{"compound": "orthorhombic KFeO2 (potassium ferrite)", "space_group": "Pbca, no. 61", "method": "PBE+U", "remark": "in its own antiferromagnetic order", "magnetization M [μB/atom]": 0.00}
{"compound": "helvite (Mn4Be3Si3O12S)", "method": "HSE06+D3", "remark": "D3 may have made this false; in its own antiferromagnetic order", "magnetization M [μB/atom]": 0.00}